DFT results

r²SCAN run on Ba2CdO3 (Immm) (remark: doubtful) finished: hole mass (harmonic mean over directions) = 1.017 m_e
r²SCAN run on KAuICl (R3m) finished: hole mass (harmonic mean over directions) = 1.621 m_e, elastic constant C11 = 8.73 GPa, elastic constant C12 = 7.25 GPa, elastic constant C13 = 9.73 GPa, elastic constant C33 = 25.15 GPa
GGA-PBEsol run on K2NaN9 (C2/m) finished: hole mass (harmonic mean over directions) = 2.360 m_e, shear modulus (Hill average) = 5.19 GPa, Young's modulus (Hill average) = 14.33 GPa, highest zone-centre vibration of the computed cell = 2146 cm⁻¹, energy of mixing from KN3 and NaN3 in the R-3m structure = 4.665 meV/atom, Poisson's ratio (Hill average) = 0.380
r²SCAN run on cubic TlK3F4 (#221) finished: hole mass (harmonic mean over directions) = 0.575 m_e, highest zone-centre vibration of the computed cell = 182.0 cm⁻¹